formula	symmetry	system	theory	remark	result
amorphous In2O3	-	In atom (with a share of the trapped electrons; neighbours O at 2.10, 2.16 and 2.19 Å; nearest metal In at 2.85 Å; 3.41 Å from the defect) at interstitial H (charge -1; as a hydroxyl; nearest metals In at 2.7 Å, In at 2.8 Å, In at 2.9 Å, In at 3.0 Å and In at 3.1 Å)	HSE06 ΔSCF on r2SCAN geometries	not checked against measurements; a learned potential made the glass; it may ionize in a larger cell; metals trap two of the electrons, and in HSE06 such forms are almost never as stable as charge +1; without the cell's charged background, about 0.2 eV higher per unit of positive charge	In 3d binding energy relative to the average for indium in the defect-free film -0.25 eV
F_O defect in a-In-Ga-O (In/Ga = 1/2)	-	at an O site originally bonded to Ga at 1.81 Å, Ga at 1.86 Å, In at 2.06 Å	HSE06	a learned potential made the glass; not checked against measurements; one site in one model; the ion has left its site, so it's more like an interstitial near a neutral vacancy	(−/+) thermodynamic transition level below the conduction band edge -0.36 eV
SrHg2	No. 74	r2SCAN structure, axes a < b < c	r²SCAN	-	Sharvin conductance per unit area through the (111) plane 0.420 ×10¹⁵ S/m²
InGaZnO4 (amorphous, quench rate = 3 K/ps)	-	O atom (of a hydroxyl; neighbours Zn at 2.13 Å (which has 5 O), In at 2.21 Å (5 O), In at 2.49 Å (6 O); H at 0.970 Å; 0.97 Å from the defect) at interstitial H (charge +1; as a hydroxyl; nearest metals Zn at 2.4 Å, Zn at 2.5 Å, In at 2.6 Å, In at 2.8 Å and Ga at 3.3 Å), 1 eV broadening, energy scale calibrated to ZnO's measured peak	r2SCAN with half a core hole	such values missed their lab check; a learned potential made the glass	rising-edge energy at 0.25 Mb in the O K-edge absorption spectrum 532.93 eV; spectral centroid E_c of the oxygen K-edge absorption in the range 528 to 548 eV 539.64 eV; photon energy of the 1st of 2 absorption maxima at the oxygen K edge 535.9 eV; energy of the 2nd of 2 peaks in the O K-edge XANES 538.6 eV
ZnI2	No. 142	-	rev-vdW-DF2	-	atomic volume 37.4 A^3/atom
a-SiO_x with x = 1.75 (simulation cell: Si40O70)	-	reaction Si-O + H2O → Si-OH + H-O of one molecule with one Si-O bond, at one 1.62 Å bond picked as typical, with the attacked Si bonded to 4 O, and the leaving O to 2 Si at an angle of 127° to the bond, with the molecule beside it, before it reacts	r2SCAN+rVV10	the glass is a bond-switching model	distance between the attacked Si and the leaving O 1.62 angstrom; Si···O separation of the attacked centre and the guest molecule's O 5.18 angstrom; distance between the O of the molecule and the transferred H 0.97 angstrom; distance between the leaving-group oxygen and the transferring hydrogen 3.59 angstrom
4H-SiC	-	Fe interstitial (Fe_i), 4H polytype, neutral, 2 unpaired electrons, 1e20 defects/cm³	PBEsol (partly with r2SCAN force constants) + T-matrix and Boltzmann transport	the same calculation in r2SCAN missed its lab check; leaves out scattering by the defect's spin or reorientation; from a small supercell, whose images affect the defect strongly; rough, as its distortion may be an artifact of one k-point	average phonon-defect scattering rate at 2 THz due to force-constant changes only 0.34 ns⁻¹; average phonon-defect scattering rate at 3 THz due to force-constant changes only 2.8 ns⁻¹; average phonon-defect scattering rate at 4 THz due to force-constant changes only 27 ns⁻¹; average phonon-defect scattering rate at 6 THz due to force-constant changes only 69 ns⁻¹; average phonon-defect scattering rate at 8 THz due to force-constant changes only 100 ns⁻¹; average phonon-defect scattering rate at 12 THz due to force-constant changes only 130 ns⁻¹
beta-Ga2O3	No. 12	vacancy-Ti pair (VGa–TiGa), charge 0, spin 1, on the Ga site with 4 O at a mean 1.84 Å and the Ga site with 4 O at a mean 1.84 Å, about C2h symmetry, nucleus: Ga with 4 O at 1.83 to 1.86 Å, 4.28 Å from the atom with the most spin, mean of 2 alike	HSE06	-	C_Q(⁶⁹Ga) 15.4 MHz; asymmetry parameter of the electric-field-gradient (EFG) tensor 0.77; ∫(ρ↑ − ρ↓) dV over the atom's Voronoi cell 0.000 electrons
Si-Si bond oxidation by H2O2 in water (silicon cluster model SiH2(OH)-Si(OH)3)	-	3 further explicit waters, etchant at 1 mol/L, multistep oxidation	ωB97M-V/C-PCM//B3LYP-D4	this method missed its lab check; the change with temperature is unreliable	log10 k (Eyring, per bond, k in s⁻¹, 80 °C, 1 M etchant) -1.6
dissociation of adsorbed (CH3)3CN into CH3C(CH2)(CH3)N* and H* on Si-terminated t-WSi2(112) (tetragonal)	-	-	r2SCAN+rVV10//rev-vdW-DF2	not checked against measurements	ΔE of reaction with adsorbates at infinite separation -0.66 eV
Si3N4 (amorphous, 4.3 NH2 + 4.3 NH per nm²)	-	C atom (in CH3; bonded to 3 H, and to Si of the surface) of reacted InMe3 (split into C2H6In (on N) and CH3 (on Si)), coverage 0.86 per nm²	HSE06 ΔSCF on r2SCAN+rVV10 geometries	not checked against measurements; one small patch, and a learned potential made the glass; the surface is metastable, as it has a lower form; other products may be lower	C 1s binding energy shift with respect to C bound to 3 H and one In in gaseous trimethylindium -1.07 eV
Ag at the Σ11 symmetric tilt grain boundary of bcc Mo with boundary plane (332) and tilt axis [1-10]	-	substituting on the most open Mo site, one solute atom per 0.93 nm²	r²SCAN	this method missed its lab check	energy of the segregated solute minus that of the solute on a substitutional site in bulk Mo -0.81 eV
isolated I⁰–Hf⁰ atom pair	-	lowest electronic state found, relative to the separate atoms	scalar-relativistic MP2	not checked against measurements; lacks spin-orbit coupling, which matters here	pair interaction energy at an interatomic distance of 1.8 Å 9.520 eV
NH* + O* → OH* + N* on the mixed aluminum–scandium-terminated (111) surface of Al3Sc	-	-	optB88-vdW//rev-vdW-DF2	not checked against measurements	ΔE of reaction with adsorbates at infinite separation 1.53 eV
gas-phase negative ion formation via e⁻ + AsBr3 → AsBr2 + Br⁻	-	-	ωB97M-V//ωB97X-D3(BJ)	not checked against measurements	thermochemical threshold at 0 K -0.79 eV
K2Mg5Sn3	No. 139	r2SCAN structure	r2SCAN+SOC + Boltzmann transport with a constant relaxation time	the same calculation in r2SCAN missed its lab check on Hall coefficients for a constant mean free path; a component's sign depends on the scattering that is assumed; so anisotropic that a polycrystal's value can lie far from the mean	ordinary Hall coefficient R_0 at 295 K in a weak field parallel to a (negative for electron-like carriers) -4.52 ×10⁻¹⁰ m³/C; ordinary Hall resistivity per unit field ρ_H/B at 295 K for weak B along c (negative for electron-like conduction) 37.3 ×10⁻¹⁰ m³/C; direction-averaged ordinary low-field Hall coefficient R_H at 295 K (negative for electrons) 9.43 ×10⁻¹⁰ m³/C
rutile TiO2 with 2 Al for Ti and 1 O vacancy in 16 formula units	-	lowest arrangement found, (110) film at +2% biaxial strain, space group Cm, the ideal rutile cell's axes a ≤ b	LDA	the same calculation in PBEsol on the r2SCAN+rVV10 structure missed its lab check; the rutile cell can't hold a distortion that may lower it; for one orientation of the dopants	clamped-ion permittivity ε_∞,a 6.25; high-frequency dielectric constant along b 6.25; ε^∞_cc 7.48
c-Si	-	Zn-Pt pair (ZnSi–PtSi), net spin 0 μB at charge 0 and 1 μB at charge -1	HSE06	such energies were too low in their lab check	classical (Franck-Condon) emission energy for radiative electron capture at charge 0 0.07 eV; vertical photoionisation energy for electron release from charge state -1 0.36 eV; vertical optical emission energy, defect to valence band, charge -1 before capture 0.78 eV; vertical optical transition energy for hole ionization at q = 0 1.07 eV
the reaction SiCl2F* → SiCl2* + F* on Si-terminated NiSi2(111)	-	-	harmonic transition-state theory on rev-vdW-DF2	this method missed its lab check on barriers	decadic logarithm of the forward rate coefficient in s⁻¹ at 200 °C 1.5; decadic logarithm of the forward rate coefficient in s⁻¹ at 300 °C 3.5; decadic logarithm of the forward rate coefficient in s⁻¹ at 400 °C 4.8; common logarithm of the rate constant of the back reaction in s⁻¹ per site, at 300 °C and unit coverages 4.6
substitutional P at a site 2.2 Å below the Ti(0001) surface	-	-	RPBE on rescaled rev-vdW-DF2 geometries	the same calculation in rev-vdW-DF2 missed its lab check on pure metals; magnetic, but relaxed without spin; run without spin, though it may be magnetic	E_form(P_Ti) with respect to PH3(g) − 3/2 H2(g) and solid Ti -1.47 eV; E_segr from a like site at 4.5 Å depth to this site (negative if exothermic) 0.15 eV
gas-phase dissociation HfF4(C2H4)⁺ (in loosely held pieces) → HfF3(C2H4) + F⁺	-	-	ωB97M-V//ωB97X-D3(BJ)	not checked against measurements	dissociation energy (T = 0 K) 13.36 eV
gas-phase reaction Al(N(CH3)2)2(dmap) → AlH(N(CH3)2)(dmap) + CH3NCH2	-	dmap: 1-dimethylamino-2-propoxide	PBE0-D3(BJ)	-	abs(ν_imag) at the TS 422 cm⁻¹; r(C···H) of the scissile bond in the transition structure 1.748 angstrom; r(Al···N) of the scissile bond in the transition structure 2.062 angstrom; aluminum-hydrogen distance in the activated complex (bond being formed) 1.749 angstrom
gas-phase reaction Si(nBu)F3 → SiF3 + nBu	-	-	a collision-limit estimate on ωB97M(2)//PBE0-D3(BJ)	not checked against measurements	log10 of an upper bound on the high-pressure rate constant in s⁻¹ at 200 °C -25.8; log10 of an upper bound on the high-pressure rate constant in s⁻¹ at 300 °C -17.7; log10 of an upper bound on the high-pressure rate constant in s⁻¹ at 400 °C -12.1
Re2Al	I4/mmm	Re vacancy	LAK + defect scattering theory	not checked against measurements	direction-averaged residual resistivity per atomic percent in the dilute limit 29.5 μΩ cm per at.%